Within r2SCAN, In3TeSeS2 in P-1 is found to have a mean separation ⟨d⟩ between tellurium and its 4 closest neighbors of 2.929 angstrom.
Within HSE06, Ag₂Al₂TeSe₃ in Fmm2, No. 42 is found to have a mean separation ⟨d⟩ between tellurium and its 4 closest neighbors of 2.700 angstrom.
Ag₂HgSiOTeSe₂ in Cm, No. 8 was studied in HSE06, where its mean separation ⟨d⟩ between tellurium and its 4 closest neighbors equals 2.711 angstrom and its mean separation ⟨d⟩ between selenium and its 4 closest neighbors equals 2.597 angstrom.
Within HSE06, AgCuGa₂Te₂Se₂ in C2, No. 5 is found to have a mean separation ⟨d⟩ between tellurium and its 4 closest neighbors of 2.645 angstrom and a mean separation ⟨d⟩ between selenium and its 4 closest neighbors of 2.522 angstrom.